rhombohedral SrAg2Ga (space group R-3m) by HISS -> transverse elastic wave velocity in the polycrystal 1.877 km/s, θ_D^el 212.7 K